Simulation summary

scheelite-type barium tungstate [I4₁/a, tetragonal], Gd_Ba, 12.5% Gd | HSE06 (remark: doubtful) | net spin magnetization integrated over the cell: 8 Bohr magnetons
Ti₂WSiC₄ [P3m1, trigonal], Cr_W, 1 in 4 | r2SCAN | net spin magnetization integrated over the cell: 2.04 Bohr magnetons | largest atomic spin magnetic moment: 1.861 Bohr magnetons
AlLiP₂S₆, Se_P in a sheet, 1 in 8 | PBEsol | net spin magnetization integrated over the cell: 1 Bohr magnetons | largest atomic spin magnetic moment: 0.254 Bohr magnetons
Bi2Se3 [R-3c], neutral Bi-on-Se antisite, 30-atom cell | MS0 (remark: doubtful) | net spin magnetization integrated over the cell: 0.121 Bohr magnetons | largest atomic spin magnetic moment: 0.022 Bohr magnetons
GaMg₂PN₄ [Pmn2₁, orthorhombic], Cu_Mg, 12.5% Cu | LDA | net spin magnetization integrated over the cell: 1 Bohr magnetons | largest atomic spin magnetic moment: 0.425 Bohr magnetons
TaVO₄ [P2/c, monoclinic], Vac_V×, 24-atom cell | r2SCAN | net spin magnetization integrated over the cell: 3 Bohr magnetons | largest atomic spin magnetic moment: 0.892 Bohr magnetons
Ca2MnI6, Cu substituting for Mn in a sheet, 1 in 4 | r2SCAN+rVV10 | net spin magnetization integrated over the cell: 16 Bohr magnetons | largest atomic spin magnetic moment: 4.654 Bohr magnetons
InAg₂NaCl₆ [R3, rhombohedral], Cd_In, 1 in 4 | r2SCAN (remark: doubtful) | net spin magnetization integrated over the cell: 0.249 Bohr magnetons | largest atomic spin magnetic moment: 0.035 Bohr magnetons
monoclinic wolframite scandium niobate, Er_Nb, 1 in 4 | r2SCAN | net spin magnetization integrated over the cell: 5 Bohr magnetons | largest atomic spin magnetic moment: 3.185 Bohr magnetons
AlGaScN₃ [Cmc2₁, orthorhombic], Mg_Sc, 1 in 4 | HLE17 | net spin magnetization integrated over the cell: 1.004 Bohr magnetons | largest atomic spin magnetic moment: 0.294 Bohr magnetons
Ru₂ScBa₃O₉ [P3̄m1, trigonal], Baᵢ×, 30-atom cell | HSE06 | net spin magnetization integrated over the cell: 0.000 Bohr magnetons | largest atomic spin magnetic moment: 1.592 Bohr magnetons
TlTaF6 [R-3], Zn substituting for Tl, 1 in 4 | TASK | net spin magnetization integrated over the cell: 1 Bohr magnetons | largest atomic spin magnetic moment: 0.476 Bohr magnetons